HS–Si–Si(CH₂)–CH₃ surface dimer under +2% strain
functional: r2SCAN ΔSCF with a full core hole
Si 2p binding energy shift of the right atom: 0.32 eV

Cl–Si–Si–Br dimers at +1.5% strain
functional: Quantum ESPRESSO (PBE, equivalent core)
Si 2p binding energy shift of the right atom: 0.53 eV

F–Si(O)(O)–S–Si–OH dimers at +1.5% strain
functional: r2SCAN ΔSCF with a full core hole
Si 2p binding energy shift of the right atom: 1.38 eV

H2N–Si(NH)–Si–PH2 dimers at −1.9% strain
functional: r2SCAN ΔSCF with a full core hole
Si 2p binding energy shift of the right atom: 0.34 eV

HCC–Si(NH)–O–Si–Cl surface dimer under −1% strain
functional: VASP (PBE, half hole)
Si 2p binding energy shift of the right atom: 1.70 eV

H–Si–S–Si(O)–H dimer structure under +1% strain
functional: Quantum ESPRESSO (PBE, equivalent core)
Si 2p binding energy shift of the right atom: 1.16 eV

Cl–Si(O)–Si–H dimers
functional: VASP (PBE, half hole)
Si 2p binding energy shift of the right atom: 0.02 eV

H2P–Si–Si–F dimers
functional: r2SCAN ΔSCF with a full core hole
Si 2p binding energy shift of the right atom: 0.99 eV

F-Si-NH-Si-Br dimer structure
functional: VASP (PBE, initial state)
Si 2p binding energy shift of the right atom: 0.77 eV

Si–Si dimer with NC– on the left atom and –NH₂ on the right under +1% applied strain
functional: VASP (PBE, initial state)
Si 2p binding energy shift of the right atom: 0.25 eV

+0.5% strained H₃C-Si-CH₂-Si-H dimer structure
functional: Quantum ESPRESSO (PBE, equivalent core)
Si 2p binding energy shift of the right atom: 0.47 eV

silicon dimer terminated by NC– (left) and –F (right) at a strain of +1%
functional: r2SCAN ΔSCF with a full core hole
Si 2p binding energy shift of the right atom: 0.93 eV

Si–NH–Si dimer with NC on the left Si atom and H on the right
functional: r2SCAN ΔSCF with a full core hole
Si 2p binding energy shift of the right atom: 0.64 eV

Si–NH–Si dimer with H₂N on the left Si atom and F on the right
functional: VASP (PBE, initial state)
Si 2p binding energy shift of the right atom: 0.95 eV

Cl–Si(O)–CH₂–Si–F dimer under +1% strain
functional: VASP (PBE, half hole)
Si 2p binding energy shift of the right atom: 1.29 eV

H–Si–S–Si(NH)–H dimer structure under +1% strain
functional: Quantum ESPRESSO (PBE, equivalent core)
Si 2p binding energy shift of the right atom: 0.82 eV